{"compound": "MgPtO2(OH)2", "space_group": "C2/c, no. 15", "method": "r2SCAN", "elastic shear modulus [GPa]": 41, "elastic modulus [GPa]": 108}